Computed values

compound; space group; theory; bulk modulus [GPa]; expt.
trigonal WMoC; #164; MACE-MPA-0 (machine-learned potential); 268; -
cubic Mn3CoSi; #198; PET-OMat-S (machine-learned potential); 167; -
trigonal SrBeSbH; #156; PET-OMat-S (machine-learned potential); 50; -
rhombohedral BaPdAg2Ga4; #166; MACE-MPA-0 (machine-learned potential); 51; -
monoclinic strontium carbonate; #11; PBEsol; 62; SrCO3 (strontianite (aragonite type), Pnma): bulk modulus = 59 GPa (single crystal, 298 K, adiabatic, aggregate from single-crystal stiffnesses, Brillouin spectroscopy)
Rb2MgI4; I4/mmm; PBEsol; 14; -
Nb2MoSiGe; Pmc21; r²SCAN; 206; -
tetragonal SrAu5Zn; #119; PBEsol; 113; -
hexagonal Y10Ga3As3; #189; HSE06; 71; -
monoclinic In3Ga2As3PSb; #8; SevenNet-l3i5+D3(BJ) (machine-learned potential); 55; -
monoclinic BaSr3Zn2; #12; PBEsol; 15; -
ZnGa2Se3Te; C2; PET-OMat-S (machine-learned potential); 35; -
trigonal BeCdZnTe3; #156; PET-MAD-S 1.6 (machine-learned potential); 45; -
monoclinic TlCuBiCl6; #5; PET-OMat-S (machine-learned potential); 12; -
monoclinic Cs2ZnSnTe2Se2; #5; r²SCAN; 19; -
hexagonal Zr3Rh2NiGa3; #189; PBEsol; 164; -